We ran r2SCAN on tetragonal HgMg$_2$Se$_5$Zn$_2$ in I$\bar{4}$m2 (at 0.5 GPa) (remark: without LO-TO splitting) and found that its highest zone-center phonon is 337 cm⁻¹.
When monoclinic Cd$_2$MgSTe$_3$Zn in Pm is calculated with HSE06, the density is 4.956 g/cm³, the mean distance to the nearest neighbour is 2.609 Å, the lattice constant a is 7.611 Å, the lattice constant b is 4.431 Å, the lattice constant c is 7.680 Å and the β of the conventional cell is 109.3 °.
When ZrIrGa5 in P4/mmm is calculated with r2SCAN+SOC, the density of states within about 0.2 eV of the Fermi level is 0.344 states/eV per atom.
When rhombohedral C$_2$O$_6$SrZn in R$\bar{3}$ (+0.75% equibiaxial strain in (10$\bar{1}$0)) is calculated with PBEsol (remark: without LO-TO splitting), the highest zone-center phonon is 1402 cm⁻¹.
When hexagonal BCCs in P$\bar{6}$m2 is calculated with PBEsol, the density is 5.909 g/cm³, the mean distance to the nearest neighbour is 2.183 Å, the lattice constant a is 3.040 Å, the lattice constant c is 5.468 Å and the mean distance from the Cs site to its 18 nearest neighbours is 3.179 Å.
We ran HSE06 on MnInCu2Se4 in I-42m and found that its formation energy is -0.6 eV per atom.
When Ba2ZnTeO6 in Fm-3m is calculated with r2SCAN, the mean electronic relative permittivity is 4.284, the long-wavelength refractive index (mean over directions) is 2.070 and the birefringence (extraordinary less ordinary index) is 0.000.
When Hf2SnSb3 in P-4m2 (+0.75% biaxial strain in the (100) plane) is calculated with HSE06, the volume is 24 Å³ per atom.
We ran PBEsol on rhombohedral In$_2$MgO$_6$Sn in R3 and found that its lowest optical phonon at the zone centre (negative if imaginary) is 133.3 cm⁻¹, its mean electronic relative permittivity is 4.513, its long-wavelength refractive index (mean over directions) is 2.124 and its birefringence (extraordinary less ordinary index) is -0.054.
When tetragonal Ba$_2$CuNRu in P4/mmm is calculated with vdW-DF-cx, the volume is 24 Å³ per atom.
When PbCdSn2Se4 in Pmmm is calculated with PBEsol, the shear modulus (Hill average) is 26.88 GPa, the Young's modulus (Hill average) is 69.83 GPa, the Poisson's ratio (Hill average) is 0.299, the longitudinal speed of sound in a polycrystal is 3.654 km/s, the transverse speed of sound in a polycrystal is 1.956 km/s and the elastic Debye temperature is 220.1 K.
When rhombohedral Al$_4$C$_3$ in R$\bar{3}$m (under uniaxial strain of -1% in the [1$\bar{1}$00] direction) is calculated with LDA, the theoretical smallest direct gap is 1.958 eV.